Calculated properties

VASP (PBE) run on SV⁰ in 3C-SiC with cap C and side Ge and back Sn at (−0.5, −1, +2)% strain finished: D value = 1773 MHz, rhombic zero-field splitting = 299 MHz, isotropic hyperfine coupling of ¹³C at C1 = 64.6 MHz, b(¹³C) at C1 = 14.0 MHz